DFT results

According to PBE phonon scattering with HSE06-matched bands in an energy-diffusion equation, a 0.5-µm-thick InP layer doped at 1 × 10¹⁵ cm⁻³ has an electron drift velocity at breakdown of 0.556 10⁷ cm/s.

According to PBE phonon scattering with HSE06-matched bands in an energy-diffusion equation, a 1.7-µm-thick In4AsP3 layer doped at 1 × 10¹⁵ cm⁻³ has an electron drift velocity at breakdown of 0.525 10⁷ cm/s.

At the PBE phonon scattering with HSE06-matched bands in an energy-diffusion equation level, 0.7 µm of Al3InP4, doped to 3e16 cm⁻³ shows an electron drift velocity at breakdown of 0.660 10⁷ cm/s.